{"formula": "the reaction Ir(EtCp)(chd)* → Ir(cyclo[C(CHCH3)CHCHCHCH])(chd)* + H* on Ir(111) precovered with 5.0 O per nm²", "case": "1.61 nm² cell, chd: 1,3-cyclohexadiene", "xc": "RPBE//rev-vdW-DF2", "remark": "an adsorbed state may be short-lived; the reactant is unbound in this method, so this means little", "ETS − EIS, with the adsorbed reactant as initial state [eV]": 1.15}
{"formula": "a-InGaZnO4 (low density, 5.24 g/cc)", "case": "O atom (bonded to 2 In and 1 Zn at 1.88 to 2.08 Å), sample 8, generated by quenching, no defect introduced", "xc": "HSE06 on r²SCAN geometries", "remark": "such values missed their lab check; a learned potential made the glass", "¹⁷O quadrupole coupling C_Q (eQV_zz/h) [MHz]": 5.79}
{"formula": "antiparallel bilayer of BN in Ab Ba stacking", "case": "stacking written from the bottom layer up, anion sites capitalized", "xc": "rev-vdW-DF2 in Quantum ESPRESSO on VASP's geometries", "remark": "not checked against measurements", "dipole potential step (upper vacuum relative to lower vacuum) [mV]": 0.0}
{"formula": "non-crystalline Si3N4 with 4.3 surface NH2 and 4.3 surface NH per square nanometer", "case": "reaction N-H* + Ru(EtCp)2 → N-Ru(EtCp)* + EtCpH (Ru(EtCp)2 = bis(ethylcyclopentadienyl)ruthenium) at a full inhibitor layer of hexafluoroacetylacetone (enol) (bound by Hhfac + NH2* → C5HO2F6* + NH3; 1.7 per nm²), less one molecule per cell,, surface cell area 1.16 nm²", "xc": "r²SCAN+rVV10", "remark": "one patch of a glass that a learned potential made; the slab has a lower form", "partial charge of the reacting N atom at the transition state from Bader analysis [e]": -1.60, "partial charge of the reacting H atom at the transition state from Bader analysis [e]": 0.30, "partial charge of the reacting Ru atom at the transition state from Bader analysis [e]": 0.78, "partial charge of the reacting C atom at the transition state from Bader analysis [e]": -0.15}
{"formula": "adsorbate-free Ru(0001) surface", "case": "ordered monolayer of the thiol C12H26S (R-SH → RS* + ½ H2, R = dodecyl), grafting density 4.54 molecules/nm², 2 per simulation cell", "xc": "optB88-vdW on rev-vdW-DF2 geometries", "remark": "not checked against measurements", "grafting energy per molecule from the vapour onto the ungrafted surface (favourable when negative) [eV]": -3.43}
{"formula": "the gas-phase reaction TiCl3(NHMe) → TiHCl3 + HN=CH2", "xc": "transition-state theory on r²SCAN-D4//PBE0-D3(BJ)", "remark": "not checked against measurements; the saddle lies below the separated products", "log10 of the high-pressure-limit rate constant in s⁻¹ at 200 °C": -11.2, "log10 of the high-pressure-limit rate constant in s⁻¹ at 300 °C": -7.0, "log10 of the high-pressure-limit rate constant in s⁻¹ at 400 °C": -4.0}
{"formula": "wurtzite AlN with La on 25% of the cation sites, with the dopants filling whole columns along c", "case": "stress-free, Al36La12N48 cell", "xc": "r²SCAN+rVV10", "remark": "this method missed its lab check", "ε∞ (E ⊥ c)": 5.64, "high-frequency dielectric constant parallel to the c axis": 5.43}
{"formula": "Cl segregant at the N-terminated Ir(111)/TiN(111) coincidence interface", "case": "1 solute per 1.02 nm², 16:13 surface unit cell match, twist angle 13.9°, TiN strain 0.8% and 0.8%", "xc": "PBEsol", "remark": "the same calculation in r2SCAN missed its lab check; an idealized interface, with no sites tried inside the TiN", "change in ideal work of separation per segregant atom, Rice-Wang thermodynamic model, segregant on the Ir fracture surface (negative if embrittling) [eV]": -2.51}
{"formula": "m-phase HfO2(001) film between TiN(111) contacts", "case": "Hf atom (bonded to 7 O at 2.01 to 2.30 Å; 5.5 Å into the monoclinic HfO2(001) from the electrode's outer plane) in a stack", "xc": "r²SCAN", "remark": "one small model of the interface", "Hf Bader charge (ground state) [e]": 2.71}
{"formula": "diamond cubic Si", "sg": "Fd-3m", "case": "Au on Si's site next to interstitial F, charge +1, spin 1/2, about Cs symmetry, nucleus: F with 1 Si at 1.62 Å, part of the defect, 3.19 Å from the atom with the most spin", "xc": "r²SCAN on HSE06 geometries", "local spin population from Voronoi analysis [electrons]": 0.013}
{"formula": "gas-phase ion-pair formation e⁻ + SiH(NEt2) → Si(NEt2)⁺ + H⁻ + e⁻", "xc": "r²SCAN-D4//ωB97X-D3(BJ)", "remark": "not checked against measurements", "reaction threshold energy from thermochemistry at 0 K [eV]": 8.58}
{"formula": "GaN(0001), with NH2 on three in four of the top Ga atoms and NH3 on the rest, after replacing 8.6 NH2 per nm² by F", "case": "1.05 nm² cell", "xc": "RPBE//r²SCAN+rVV10", "remark": "the polar slab has an unscreened field", "change in the vacuum level from the unmodified surface, with potentials aligned deep in the slab [eV]": 1.93}
{"formula": "Mo(110) (clean surface)", "case": "reaction acetone → C3H5O* + H* (by C-H scission), lateral cell area 1.12 nm², under 10 Pa of gas", "xc": "transition-state theory on r²SCAN+rVV10", "remark": "this method missed its lab check on sticking probabilities", "base-10 logarithm of the reverse rate coefficient in s⁻¹ at 250 °C": 2.9, "log10 of the reaction probability at 250 °C": 0.0}
{"formula": "Hf0.5Zr0.5O2 (polar orthorhombic Pca2₁) doped with Sc on 6.25% of the cation sublattice and charge-balanced by vacancies on 1.56% of O sites", "case": "(111)-oriented film at +1% biaxial strain, single Hf15Zr15Sc2O63 special quasirandom structure, lowest unconstrained polarization-switching path found for 32 formula units", "xc": "r²SCAN", "remark": "not checked against measurements", "switching barrier Eb [meV per formula unit]": 40.3}
{"formula": "NaCl-type Al0.67Sc0.33N with O substituting 6.25% of the anions, charge-balanced by vacancies on 2.08% of the cation sites", "case": "zero stress, one Al31Sc16N45O3 special quasirandom structure (SQS)", "xc": "r²SCAN+rVV10", "effective coordination number of oxygen": 4.5, "mean bond distance of O to its bonded neighbours [Å]": 2.054}
{"formula": "the reaction SiHF3* → SiF3* + H* on Ni-terminated δ-Ni2Si(100) (axes b < a < c)", "xc": "r²SCAN+rVV10//rev-vdW-DF2", "remark": "not checked against measurements", "reaction energy relative to isolated adsorbed species, without coadsorbate interactions [eV]": -0.01}
{"formula": "Au2InGa2", "sg": "P63/mmc, No. 194", "xc": "HSE06", "remark": "not checked against measurements", "(ρ₀λ)_a, constant mean free path [×10⁻¹⁶ Ω m²]": 10.2, "ρ₀λ product along c (constant mean free path approximation) [×10⁻¹⁶ Ω m²]": 19.9, "ρλ averaged over directions at constant λ [×10⁻¹⁶ Ω m²]": 12.2}
{"formula": "NH2(a) → NH(a) + H(a) on Si-terminated t-MoSi2(112) predosed to a coverage of 9.7 N atoms/nm²", "case": "supercell area of 1.24 nm²", "xc": "rev-vdW-DF2", "remark": "this method missed its lab check on clean surfaces' barriers; the layer has a lower arrangement that the search missed; the barrier may be too high, as the path starts above the reactants' lowest state; the surface itself rearranges; may include a further rebuilding of the surface; the barrier may be too low, as DFT didn't follow the whole path", "transition-state destabilization relative to the clean surface, both energies referenced to the gas (positive = less stable) [eV]": -0.19}
{"formula": "an extra Ba atom in amorphous InGaZnO4", "case": "charge +2, mean over cells", "xc": "HSE06 on r²SCAN geometries", "remark": "not checked against measurements; a learned potential made the glass; a lower path may be missing", "migration barrier over 10 Å from the lowest-energy site [eV]": 4.26}
{"formula": "cubic CaF2", "case": "Cl interstitial defect (Cl(i))", "xc": "r²SCAN with HSE06 band edges", "remark": "a lower state may be missing", "ZPL position for electron capture by a center of charge 0 [eV]": 6.94, "lattice reorganization energy λ (e⁻ capture, initial q = 0) [eV]": 2.70, "300 K emission peak width (FWHM) for capture of a CBM electron by the 0 charge state [eV]": 0.97}
{"formula": "BF3 on hydroxylated anatase TiO2(001) with 4.7 terminal OH per nm²", "case": "coverage 0.78 × 10¹⁴ cm⁻², molecular state", "xc": "r²SCAN+rVV10", "remark": "the real surface's reconstruction is left out", "shortest B-O bond length between adsorbate and surface [Å]": 1.55, "shortest hydrogen bond donated by surface O-H groups, H···F distance [Å]": 1.80, "largest Δd(B-F) on adsorption [Å]": 0.086}
{"formula": "one H2O molecule on free-standing monolayer 1H-MoS2 with two S vacancies, one in each face and as close as they can be", "case": "dissociated and chemisorbed", "xc": "RPBE-D3(0) on r²SCAN+rVV10 geometries", "remark": "one such state, which may not be the lowest", "total spin magnetic moment [Bohr magnetons]": 2}
{"formula": "free-standing wurtzite (P6_3mc) ZnO(11-20) slab with 10 cation layers", "case": "NH3 adsorbed on both faces, 1 per 29 Å² on each", "xc": "r²SCAN+rVV10", "remark": "the same calculation in HSE06 missed its lab check; sensitive to the arrangement of H; the k-mesh can miss a band edge", "bulk-referenced ionization potential (average of the two surfaces) [eV]": 4.31}
{"formula": "α-cristobalite SiO2(101) with 4.9 NH2 per nm²", "case": "band of the C-C stretch of CH3 bonded to C (mixed with the N-C stretch of CH3 bonded to N; 2 modes per cell) at the reacting site after the step N-H* + Hf(NEtMe)4 → N-Hf(NEtMe)3* + HNEtMe, 1.6 nm² cell", "xc": "PBEsol", "remark": "not checked against measurements; one of several forms of this termination; the product may have lower forms; rough, from few k-points", "in-plane IR intensity per cell (x + y) [km/mol]": 130}
{"formula": "amorphous In-Ga-Zn oxide (In:Ga:Zn = 2:3:1)", "case": "In atom (bonded to 5 O; 3.06 Å from the defect) at interstitial H (charge -1; as H on metal; nearest metals In at 1.8 Å, Ga at 1.8 Å, Zn at 2.8 Å, Ga at 3.0 Å and In at 3.1 Å)", "xc": "HSE06 on r²SCAN geometries", "remark": "such values missed their lab check, which had only other elements; a learned potential made the glass; usually not the lowest form at this charge; the sign means little, as η is near 1", "C_Q (e²qQ/h) of ¹¹⁵In [MHz]": 143}
{"formula": "HfZrO4", "sg": "Pc, No. 7", "case": "substitutional Cu on the Hf site (CuHf), overall spin moment 4 μB when the defect charge is +1, 3 μB when it is 0", "xc": "DD-r²SCAN", "remark": "one charge is never the lowest (negative U); the same atoms are lower as another defect; the spin is unsure; the host also self-traps holes; such barriers missed their lab check, and real ones can be far lower", "classical hole-capture energy barrier from the crossing of the configuration-coordinate curves, initial charge 0 [eV]": 0.00, "Marcus-theory energy barrier to hole capture, initial charge 0 [eV]": 0.00}
{"formula": "reaction AlH3(N(CH3)3)* → AlH3* + N(CH3)3* on Al/Ni-terminated NiAl(110) precovered with 12.8 Al per nm²", "case": "supercell area of 0.94 nm²", "xc": "rev-vdW-DF2", "remark": "this method missed its lab check on clean surfaces' barriers; only an estimate, as no saddle converged; the clean surface's value is doubtful", "transition-state destabilization relative to the clean surface, both energies referenced to the gas (positive = less stable) [eV]": 0.66}
{"formula": "monoclinic HfO2", "sg": "P21/c, No. 14", "case": "substitutional N on the O site paired with substitutional Sc on the Hf site (NO–ScHf), defect charge +1, O site with CN = 3, C1 point symmetry", "xc": "RPBE at r²SCAN's lattice", "bond length r(N–O) in the defect centre [Å]": 1.406}
{"formula": "rocksalt MgO", "case": "substitutional B on the Mg site (BMg), off-centre B configuration, q = +1, n_def = 1 × 10^20 cm^-3, phonon–electron scattering omitted", "xc": "r²SCAN + T-matrix and Boltzmann transport", "remark": "this method missed its lab check on dopants that give free carriers; the defect's scattering is probably a little low", "phonon heat conductivity at a temperature of 200 K [W/m-K]": 60.6, "phonon heat conductivity at a temperature of 400 K [W/m-K]": 30.9, "phonon heat conductivity at a temperature of 600 K [W/m-K]": 20.6}
{"formula": "wurtzite AlN", "sg": "P63mc, No. 186", "case": "substitutional Re on the Al site (ReAl), minimum-energy configuration at every charge state", "xc": "HSE06", "remark": "not checked against measurements", "ΔEf (q = +2, EF = E_VBM) at a hydrostatic volume change ΔV/V0 = -1.5% [meV]": 99, "ΔEf (q = +2, EF = E_VBM) at a hydrostatic volume change ΔV/V0 = +1.5% [meV]": -97, "formation enthalpy change of the defect in charge state +2 with -2% equibiaxial strain in the (001) plane, Fermi energy at the valence-band edge [meV]": -29, "formation enthalpy change of the defect in charge state +2 with +2% equibiaxial strain in the (001) plane, Fermi energy at the valence-band edge [meV]": 27, "change in defect formation energy at -1% strain under uniaxial stress along [100] for charge state +2, most favorable orientation, Fermi level at the VBM [meV]": -14, "change in defect formation energy at +1% strain under uniaxial stress along [100] for charge state +2, most favorable orientation, Fermi level at the VBM [meV]": 8}
{"formula": "CCCCC* → CCCC* + C* on Si-terminated Mo3Si(110)", "xc": "rev-vdW-DF2", "remark": "not checked against measurements", "reaction energy relative to isolated adsorbed species, without coadsorbate interactions [eV]": 0.97}
{"formula": "clean α-Al2O3(0001) surface", "case": "surface Al atom (bonded to 5 O; 1.5 Å below the adsorbate-free surface's top heavy atom) beside reacted SiMe3F (split into C2H6FSi (on Al and O) and CH3 (on Al)), areal coverage of 0.73 per square nanometer", "xc": "HSE06 ΔSCF on r²SCAN+rVV10 geometries", "remark": "its lab check passed, but had no case like this; other products may be lower", "ΔEB(Al 2p3/2) relative to the substrate line [eV]": 0.28}